Calculated properties

At the PET-MAD-S 1.6 (machine-learned potential) level, the (010) surface of ScInN2 (Pmmn) (6.9 Å film) shows a surface energy σ of 1.13 J/m².

At the PBEsol level, the CsCl-type rubidium bromide (110) surface (Pm-3m, cubic) (17.3 Å film) shows a surface energy σ of 0.17 J/m².

According to PBEsol, the HgSnNP (11-20) surface (P3m1, trigonal) (7.9 Å film) (remark: doubtful: it includes the strain energy of another functional's geometry) has a surface energy σ of 0.60 J/m².

At the PET-OMat-S (machine-learned potential) level, the Ni$_{3}$Ga$_{2}$Sn$_{2}$ (001) surface (C2/m, monoclinic) (4.9 Å film) shows a surface energy σ of 0.73 J/m².

At the PBEsol level, the Ru$_{2}$Si (001) surface (Pnma, orthorhombic) (7.4 Å film) shows a surface energy σ of 2.70 J/m².

At the PBE level, the AlBN$_{2}$ (010) surface (Cm, monoclinic) (4.0 Å film) (remark: doubtful: it includes the strain energy of another functional's geometry) shows a surface energy σ of 2.55 J/m².

At the PBE level, the vacancy-ordered double perovskite cesium hexachlorohafnate (111) surface (11.9 Å film) (remark: doubtful: it includes the strain energy of another functional's geometry) shows a surface energy σ of 0.04 J/m².

At the r2SCAN+D3(BJ) level, the (11-20) surface of NaCuCl2 (P3m1) (8.1 Å film) shows a surface energy σ of 0.17 J/m².

According to PET-MAD-S 1.6 (machine-learned potential), the Na$_{3}$HF$_{2}$ (001) surface (C2/m, monoclinic) (12.7 Å film) has a surface energy σ of 0.49 J/m².

According to PBEsol, the Mo$_{3}$WSi$_{8}$ (010) surface (Immm, orthorhombic) (11.8 Å film) (remark: doubtful: it includes the strain energy of another functional's geometry) has a surface energy σ of 2.64 J/m².

At the WC level, the (110) surface of B2 MgSc (Pm-3m) (10.1 Å film) (remark: doubtful: it includes the strain energy of another functional's geometry) shows a surface energy σ of 1.13 J/m².

At the PBEsol level, the (101) surface of Ni2B (I4/mcm) (4.8 Å film) shows a surface energy σ of 2.63 J/m².